* Cu3As2O8 in P-1, Mo_As, substitution level 1/4: hybrid DFT (HSE06) (remark: not the ground state; doubtful) computed largest energy gap near the Fermi level 1.323 eV
* K2LiBO3 in C2, neutral V_O (site 2 of 3), supercell of 28 atoms: hybrid DFT (HSE06) computed largest energy gap near the Fermi level 3.025 eV, computed energy of the lowest unoccupied state relative to the highest occupied state 3.025 eV